Simulation summary

Calculations on a near-interface As vacancy at Al₂O₃ on cation-terminated In₀.₅Ga₀.₅As(001) (7.9 Å into the In0.5Ga0.5As from interface 1, the upper cation-terminated (001) face of In0.5Ga0.5As against Al2O3) with TASK (remark: one site in one model; shallow levels aren't counted) yield a thermodynamically stable charge state for E_F at the In₀.₅Ga₀.₅As valence band maximum of 1 e and an equilibrium charge state with E_F at the conduction band edge of In₀.₅Ga₀.₅As of -1 e.